Formula  System  Method  Remark  Result
a 3-atom Nb cluster on bare cubic TaN(100), distorted  lowest flat-lying form  DFT (PBEsol)  a soft, vacancy-free slab, unlike the real crystal  shortest intracluster Nb–Nb distance 2.55 Å; shortest interatomic distance to N in the surface 2.01 Å; net Bader charge of the cluster 0.86 e; net spin magnetisation of the cluster by Hirshfeld partitioning 0.0 μB; cluster–support adhesion energy, E_adh (gas-phase cluster fixed in the adsorbed geometry as reference, positive for binding) 11.59 eV
Nb_3/TiC(100) (clean surface)  most favorable lying-down configuration  r2SCAN+rVV10  -  shortest intracluster Nb–Nb distance 2.63 Å; shortest interatomic distance to C in the surface 2.10 Å; net Bader charge of the cluster 2.07 e; net spin magnetisation of the cluster by Hirshfeld partitioning 0.2 μB; cluster–support adhesion energy, E_adh (gas-phase cluster fixed in the adsorbed geometry as reference, positive for binding) 9.80 eV
a 3-atom Nb cluster on bare NiSi(010), in the setting Pnma, whose b is the shortest axis  lowest form found, including any reaction with the surface  r2SCAN+rVV10  may include a change of the surface itself; it reacts with the surface, and a lower structure may well be missing; the thin slab distorts; the surface is metastable, as it has a lower form  shortest intracluster Nb–Nb distance 2.90 Å; shortest interatomic distance to Si in the surface 2.45 Å; net Bader charge of the cluster 2.72 e; net spin magnetisation of the cluster by Hirshfeld partitioning 0.0 μB; cluster–support adhesion energy, E_adh (gas-phase cluster fixed in the adsorbed geometry as reference, positive for binding) 18.16 eV
a 4-atom Nb cluster on bare TiN(111), ending in Ti  lowest flat-lying form  DFT (PBEsol)  includes a change of the slab's own moment; the slab's magnetism may be an artefact  shortest intracluster Nb–Nb distance 2.44 Å; shortest interatomic distance to Ti in the surface 2.63 Å; net Bader charge of the cluster -1.58 e; net spin magnetisation of the cluster by Hirshfeld partitioning 0.0 μB; cluster–support adhesion energy, E_adh (gas-phase cluster fixed in the adsorbed geometry as reference, positive for binding) 13.29 eV
a 2-atom Nb cluster on bare Ge(100), with buckled dimers (p(2×2))  lowest flat-lying form  r2SCAN+rVV10  may include a change of the surface itself  shortest intracluster Nb–Nb distance 2.31 Å; shortest interatomic distance to Ge in the surface 2.68 Å; net Bader charge of the cluster 1.55 e; net spin magnetisation of the cluster by Hirshfeld partitioning 0.0 μB; cluster–support adhesion energy, E_adh (gas-phase cluster fixed in the adsorbed geometry as reference, positive for binding) 7.78 eV
Nb_6 cluster adsorbed on Pt(111)  lowest-energy 3D or upright configuration  r2SCAN+rVV10  the program warned about an electronic state  shortest intracluster Nb–Nb distance 2.49 Å; shortest interatomic distance to Pt in the surface 2.47 Å; net Bader charge of the cluster 4.11 e; net spin magnetisation of the cluster by Hirshfeld partitioning 1.1 μB; cluster–support adhesion energy, E_adh (gas-phase cluster fixed in the adsorbed geometry as reference, positive for binding) 22.08 eV
cluster of 3 Nb atoms on Mo(110) precovered with 0.5 ML of O at threefold sites in a (2×1) pattern  lowest-energy configuration found, surface reaction allowed  r2SCAN+rVV10  it reacts with the surface, and a lower structure may well be missing  shortest intracluster Nb–Nb distance 2.98 Å; shortest interatomic distance to O in the surface 1.89 Å; net Bader charge of the cluster 4.29 e; net spin magnetisation of the cluster by Hirshfeld partitioning 0.0 μB; cluster–support adhesion energy, E_adh (gas-phase cluster fixed in the adsorbed geometry as reference, positive for binding) 17.50 eV
Nb_3 cluster adsorbed on Al(111)  most favorable lying-down configuration  r2SCAN+rVV10  -  shortest intracluster Nb–Nb distance 2.53 Å; shortest interatomic distance to Al in the surface 2.66 Å; net spin magnetisation of the cluster by Hirshfeld partitioning 0.0 μB; cluster–support adhesion energy, E_adh (gas-phase cluster fixed in the adsorbed geometry as reference, positive for binding) 8.63 eV
5-atom Nb cluster on clean beta-phase Si₃N₄(0001)  lowest-energy 3D or upright configuration  r2SCAN+rVV10  an atom lies within the surface; the surface is metastable, as it has a lower form  shortest intracluster Nb–Nb distance 2.34 Å; shortest interatomic distance to N in the surface 2.01 Å; net Bader charge of the cluster 5.07 e; net spin magnetisation of the cluster by Hirshfeld partitioning 1.6 μB; cluster–support adhesion energy, E_adh (gas-phase cluster fixed in the adsorbed geometry as reference, positive for binding) 23.38 eV
Nb_4 cluster on α-cristobalite SiO₂(101) with 4.9 single silanols per nm²  lowest-energy 3D or upright configuration  r2SCAN+rVV10  a lower structure may have been missed; the heaped form may be barely stable, or a saddle  shortest intracluster Nb–Nb distance 2.26 Å; shortest interatomic distance to O in the surface 2.30 Å; net Bader charge of the cluster 0.26 e; net spin magnetisation of the cluster by Hirshfeld partitioning 1.7 μB; cluster–support adhesion energy, E_adh (gas-phase cluster fixed in the adsorbed geometry as reference, positive for binding) 1.91 eV